DFT results

SmAl₃(BO₃)₄ (space group R32, rhombohedral)
functional: DFT-HSE06
remark: 4f levels left out
computed band gap: 7.25 eV

Bi$_2$AgY (space group P4/nmm, no. 129)
functional: r2SCAN+rVV10
net magnetic moment: 0.00 μB per atom

Heusler AlHfNi$_2$ (space group Fm$\bar{3}$m, no. 225)
functional: DFT-r2SCAN
volume: 13.8 Å³ per atom

Zn$_2$NH$_2$F$_3$ (space group Cm, no. 8)
functional: r2SCAN+rVV10
hydrostatic piezoelectric coefficient: 13.2 pC/N
largest piezoelectric shear coefficient: 48.8 pC/N
largest coupling of a shear thickness vibration: 23.8 %

SnIrMg (space group F$\bar{4}$3m, no. 216)
functional: DFT-PBEsol
net magnetic moment: 0.00 μB per atom

NbLi$_3$S$_4$ (space group I$\bar{4}$2m, no. 121), gap: HSE06
functional: the Bethe-Salpeter equation (on r2SCAN's bands)
binding energy of the lowest singlet exciton by the Bethe-Salpeter equation: 1.287 eV
height of the first bright exciton above the lowest singlet: 249 meV
total oscillator strength of the first bright exciton: 0.82 per nm³
height of the lowest singlet exciton above the lowest triplet: 263.7 meV

Sr$_2$HfC$_4$N$_8$ (space group C2/m, no. 12)
functional: DFT-r2SCAN
net magnetic moment: 0.00 μB per atom

lithium chromate(V) (space group P2/c, no. 13)
functional: r2SCAN+U
density: 3.45 g/cm³
energy above competing phases: 70 meV/atom

ZnAg$_2$TeI$_2$ (space group P3m1, no. 156), carriers: electrons
functional: full matrix elements in PBEsol, on HSE06's bands
electron mobility from full matrix elements: 510 cm²/(V s)

La7Ge2As5 (space group Cmmm)
functional: r2SCAN+rVV10
formation energy: -1.57 eV per atom

Al$_2$Pt$_3$Sr (space group P6/mmm, no. 191)
functional: DFT-r2SCAN
formation energy: -1.11 eV per atom

RuCaGe (space group P4/nmm, no. 129)
functional: DFT-PBEsol
resistivity at 300 K of a square wire 8 nm wide: 61.2 μΩ cm

γ-magnesium dihydride, temperature: 300
functional: DFT-r2SCAN
lattice thermal conductivity in its best direction at 300 K by the Boltzmann equation in r2SCAN: 23.48 W/(m K)
mean lattice thermal conductivity with one isotope of each element at 300 K by the Boltzmann equation in r2SCAN: 23.01 W/(m K)
share of the heat-carrying phonons' scattering that is by four-phonon collisions at 300 K by the Boltzmann equation in r2SCAN: 4 %
free path beyond which half of the heat is carried at 300 K by the Boltzmann equation in r2SCAN: 39.2 nm
lattice thermal conductivity along a at 300 K by the Boltzmann equation in r2SCAN: 20.26 W/(m K)
lattice thermal conductivity along b at 300 K by the Boltzmann equation in r2SCAN: 18.00 W/(m K)

alpha-quartz silicon(IV) oxide (space group P3$_2$21, no. 154)
functional: DFT-r2SCAN
net magnetic moment: 0.00 μB per atom

cubic KSF (space group Fm$\bar{3}$m, no. 225)
functional: r2SCAN+rVV10
density: 2.93 g/cm³
energy above competing phases: 5 meV/atom
cohesive energy: 4.79 eV/atom
experimental value: density = 2.665 g/cm³ (cubic, 290 K)

magnesium indium telluride (space group Pmn2$_1$, no. 31)
functional: r2SCAN+rVV10
computed band gap: 1.29 eV